Within optB88-vdW//r2SCAN+rVV10, the reaction O-H* + Mn(EtCp)2 → O-Mn(EtCp)* + EtCpH (Mn(EtCp)2 = bis(ethylcyclopentadienyl)manganese) on methylated amorphous SiO2 (a model of SiOCH), with 2.8 Si-CH3 and 1.4 OH per nm² (1.45 nm² cell) (remark: r2SCAN+rVV10 missed its lab check on barriers; one patch of a glass that a learned potential made; the gas's spin state is unsure; the slab may have a lower form) is found to have an energy of the transition state with respect to the separated reactants of -0.91 eV.

Mo(CO)6 adsorbed on a full inhibitor layer of 1-hexyne (bound by BuCCH → C6H9* + ½ H2; 5.6 per nm²) on bare TiN(100) (1.78 nm² cell) was studied in r2SCAN+rVV10 (remark: not checked against measurements; its electronic state is in doubt), where its molecular adsorption energy (negative if bound) equals -0.34 eV.

Tricarbonyl(trimethylenemethane)ruthenium adsorbed on a full inhibitor layer of butanethiol (bound by BuSH + F* → C4H9S* + HF; 4.2 per nm²), less one molecule per cell, on a-HfO2 (F coverage: 6.7 nm⁻²) (1.19 nm² cell, gas at 10 Pa) was studied in transition-state theory on optB88-vdW//r2SCAN+rVV10 (remark: not checked against measurements; one patch of a glass that a learned potential made; the slab has a lower form; with estimated vibrations), where its log10 of the equilibrium site occupancy (fraction of sites) by the intact molecule at 250 °C, neglecting reactions equals -5.4.

Within transition-state theory on rev-vdW-DF2//r2SCAN+rVV10, the reaction MoF6 → MoF5* + F* at a full inhibitor layer of butanethiol (bound by BuSH → C4H9S* + ½ H2; 6.1 per nm²), less one molecule per cell, on clean W(110) surface (1.48 nm² cell, gas at 10 Pa) (remark: not checked against measurements; an unconfirmed saddle; the inhibitors move aside, over an unknown barrier; the reference layer relaxed to a lower form; with estimated vibrations) is found to have an Arrhenius activation energy referenced to the adsorbed state at 400 °C of 0.01 eV, a log10 of the surface reaction rate constant relative to the adsorbed state, k in s⁻¹, T = 400 °C of 13.1, a log10 of the back-reaction rate constant in s⁻¹ at 400 °C of 8.3 and a log10 of the forward rate per site in s⁻¹ at 400 °C, ignoring the reverse reaction of 4.1.

H2O adsorbed on a full inhibitor layer of methanethiol (bound by MeSH → CH3S* + ½ H2; 6.3 per nm²) on clean Ru(0001) surface (1.57 nm² cell, gas at 10 Pa) was studied in transition-state theory on optB88-vdW//r2SCAN+rVV10 (remark: r2SCAN+rVV10 missed its lab check on layers' densities and losses), where its log10 of the equilibrium site occupancy (fraction of sites) by the intact molecule at 250 °C, neglecting reactions equals -7.1.